DFT results

With HSE06 hybrid DFT, we obtain for Ru4H3BC12O12 (Cm) a calculated minimum direct band gap of 3.58 eV and a calculated electronic band gap E_g with SOC included of 3.53 eV.
With HSE06 hybrid DFT, we obtain for Cs2MgI3Br (Immm) a calculated minimum direct band gap of 4.08 eV, a calculated electronic band gap E_g with SOC included of 3.74 eV and a calculated smallest direct gap including spin–orbit coupling (SOC) of 3.74 eV.
With HSE06 hybrid DFT, we obtain for Na3Sr2UO6 (C2/m) a calculated minimum direct band gap of 3.98 eV.
Calculations on H-LaBO3 (P21/m) with HSE06 hybrid DFT yield a calculated minimum direct band gap of 6.55 eV and a calculated electronic band gap E_g with SOC included of 6.27 eV.
With HSE06 hybrid DFT, we obtain for AgUBr6 (P-31m) a calculated minimum direct band gap of 2.24 eV.
With HSE06 hybrid DFT, we obtain for Na2ScPuSe4 (P2/m) a calculated minimum direct band gap of 1.57 eV.
Calculations on Na2MnCr2O6 (C2/m) with HSE06 hybrid DFT yield a calculated minimum direct band gap of 3.43 eV.
Calculations on Tl(NH3)2F (C2/c) with HSE06 hybrid DFT yield a calculated minimum direct band gap of 4.16 eV, a calculated electronic band gap E_g with SOC included of 4.03 eV and a calculated smallest direct gap including spin–orbit coupling (SOC) of 4.04 eV.
Calculations on C12H14O4Zn (Cc) with HSE06 hybrid DFT yield a calculated minimum direct band gap of 6.37 eV and a calculated electronic band gap E_g with SOC included of 6.37 eV.
Calculations on Cs2NaCuCl6 (Fm-3m) with HSE06 hybrid DFT yield a calculated minimum direct band gap of 1.53 eV.
Calculations on EuMgH4 (Cmc21) with HSE06 hybrid DFT yield a calculated minimum direct band gap of 1.99 eV.
Calculations on Cs3Pu2Cl8 (P-1) with HSE06 hybrid DFT yield a calculated minimum direct band gap of 0.57 eV.
Calculations on Ra2InTaO6 (Fm-3m) with r2SCAN meta-GGA yield a calculated minimum direct band gap of 4.60 eV and a calculated electronic band gap E_g with SOC included of 4.55 eV.
Calculations on C14H16O3 (P21/m) with r²SCAN+rVV10 yield a calculated minimum direct band gap of 2.13 eV.
With r²SCAN+U, we obtain for KSrCrF6 (P-31c) a calculated minimum direct band gap of 4.26 eV.
Calculations on LaGeTe3 (P21/c) with HSE06 hybrid DFT yield a calculated minimum direct band gap of 1.70 eV, a calculated electronic band gap E_g with SOC included of 1.22 eV and a calculated smallest direct gap including spin–orbit coupling (SOC) of 1.48 eV.